First-principles data

Within DFT-LDA, PbCdI₄ (C2/m) is found to have an effective mass of electrons of 0.38 m_e.
Within HSE12s, the (001) surface plane of Ba₃Sr (Cmcm) (10.3 Å thick layer) is found to have a density of states within about 0.2 eV of the Fermi energy of 1.139 states/eV per atom.
Within r2SCAN meta-GGA, the point defect B_C (site 4 of 6) in Zr₂Ta₂AlC₃ (P3m1) (1 out of 24) is found to have a density of states within about 0.4 eV of the Fermi energy of 0.292 states/eV per atom.
The point defect Pb_Ti (next to 3 C and 1 N) in Ti₈C₃N₂ (C2/m) (1 out of 16) was studied in HSE06 hybrid DFT, where its density of states within about 0.4 eV of the Fermi energy equals 0.387 states/eV per atom.
The point defect Sn_Ir in Ca₂IrCuN (P4/mmm) (1 out of 6) was studied in r2SCAN meta-GGA, where its cell parameter a equals 4.956 Å, its cell length c equals 3.877 Å, its average bond length at the dopant site (2 nearest neighbors) equals 2.239 Å and its volumetric strain based on volume per atom equals 2.372 %.
Within r2SCAN meta-GGA, the neutral point defect V_Pd in TaPd₂Cu (I4/mmm) (pure-element reservoirs, 32-atom supercell) is found to have an energy of formation of 2.60 eV.
Within optB88-vdW, the point defect Pb_Tl in PdAgTl₂Cl₆ (Fm3̄m) (1 out of 8) is found to have a density of states within about 0.4 eV of the Fermi energy of 0.258 states/eV per atom.
Within r2SCAN meta-GGA, Sn₃TeSe₃ (P2₁/m) is found to have a density of states within about 0.4 eV of the Fermi energy of 0.349 states/eV per atom.
Ca2Ir3RhP4 (C222) was studied in DFT (PBEsol), where its density of states within about 0.4 eV of the Fermi energy equals 0.424 states/eV per atom.
The (11-20) surface of KLuO2 (R-3m) (10.1 Å film) was studied in r²SCAN+D3(BJ)-ATM, where its surface energy σ equals 1.42 J/m^2.
Within r2SCAN meta-GGA, the point defect W_Zr in HfZrCGe (P6̄m2) (1 out of 8) is found to have a density of states within about 0.4 eV of the Fermi energy of 0.381 states/eV per atom.
Within r²SCAN+SOC, Sc₄Ru₃In (P4/mmm) is found to have a density of states within about 0.4 eV of the Fermi energy of 0.499 states/eV per atom.
The (100) surface plane of BaZn₂AsSb (P4/nmm) (7.3 Å thick layer) was studied in r²SCAN+SOC, where its density of states within about 0.2 eV of the Fermi energy equals 0.380 states/eV per atom.
The neutral point defect V_N in Ti₂BN (Cmcm) (pure-element reservoirs, 32-atom supercell) was studied in r2SCAN meta-GGA, where its energy of formation equals 3.80 eV.
Within r2SCAN meta-GGA, Mg₂TaPt₃ (P4/mmm) is found to have a density of states within about 0.4 eV of the Fermi energy of 0.402 states/eV per atom.
Ga₃Al₃P₄As₂ (Pm) was studied in r2SCAN meta-GGA, where its cell parameter a equals 6.775 Å, its b equals 3.916 Å and its cell length c equals 9.581 Å.
Within SCAN+rVV10, YGaO3 (R-3c) is found to have a computed band gap of 4.85 eV.
The point defect Lu_Sc (next to 4 As and 2 Se) in Sc₅As₂Se₂ (Cmce) (1 out of 20) was studied in OFR2 (remark: doubtful: it includes the strain energy of another functional's geometry), where its ΔE_sub equals 0.39 eV.
Within DFT (PBEsol), the (001) surface plane of RbTlAu₂I₄ (I222) (13.0 Å thick layer) is found to have an E_vac − E_CBM of 3.46 eV.
Within PET-OMat-S (machine-learned potential), Mg₂ZnCdTeSe₃ (Cm) is found to have a VRH shear modulus G of 15.97 GPa, an E_VRH of 42.60 GPa, an ω_max(Γ) of the simulation cell of 297.0 1/cm, an isotropic Poisson ratio (VRH) of 0.334, a longitudinal wave speed cL in a polycrystal of 3.859 km/s and an aggregate shear-wave velocity VS of 1.926 km/s.
Within TM, a neutral Sc vacancy in ScRhZn4 (F-43m) (24-atom cell) is found to have a computed energy separation between the highest filled and lowest empty states of 0.000 eV.
The (110) surface plane of AgP₃O₈ (C2/m) (8.2 Å thick layer) was studied in HSE06 hybrid DFT, where its computed band gap equals 5.08 eV.
Within optB86b-vdW, the point defect Si_Sb (site 1 of 3) in In₂Al₂PSb₃ (Pm) (1 out of 12) (remark: doubtful: it includes the strain energy of another functional's geometry) is found to have a ΔE_sub of 0.53 eV.
Within HSE06 hybrid DFT, the (010) surface plane of Ba₃Zn₄Ge₂ (C2/m) (8.8 Å thick layer) is found to have a computed band gap of 0.00 eV.